First-principles data

## FeB4 on Si(110)
r²SCAN results
interfacial energy: 1.25 J m⁻²

## Al3Ga/amorphous HfSiO4 interface
r²SCAN results
remark: a learned potential made the glass; this method failed a lab check: effective work function on HfO₂
Φm,eff: 4.024 eV

## Sr3V2O8 (0001) (R-3m)/PbTe (111) (Fm-3m)
r2SCAN+rVV10 with HSE06 band edges results
valence band discontinuity ΔEv (positive if higher in the film): -3.00 eV

## As substituting for Si at the C54-TiSi2(111)/Si(001) interface, impurity sheet density 0.56×10¹⁴ cm⁻²
r²SCAN results
remark: an idealized interface; this method failed its lab check
interface segregation energy E_seg with respect to bulk Si: -0.80 eV
dopant segregation energy, C54 TiSi2 bulk to interface: -0.34 eV
change in electron barrier height upon doping: 0.01 eV

## crystalline Ni3Rh/amorphous ZrO2 interface, with 4.5 O/nm² at the interface
r²SCAN results
remark: a learned potential made the glass
work function of the separated electrode: 5.869 eV
work of separation with slabs frozen at the interface geometry: 2.058 J m⁻²

## GaAs (100)/MoP interface
r²SCAN results
interfacial energy: 1.53 J m⁻²

## GaN with an amorphous Ti0.6Tb0.4O1.8 overlayer
r2SCAN with hybrid band edges results
remark: a learned potential made the glass; this method failed a lab check: barrier for electrons; 4f levels left out
conduction band discontinuity ΔEc (positive if higher in the insulator): 1.05 eV

## (110)-oriented MoSi2 contact on (001)-oriented silicon, with tellurium substituted for silicon at the interface, impurity sheet density 0.56×10¹⁴ cm⁻²
r²SCAN results
remark: the reference site may not be converged; an idealized interface; this method failed its lab check
interface segregation energy E_seg with respect to bulk Si: -2.13 eV
interfacial segregation energy relative to bulk MoSi2: -3.10 eV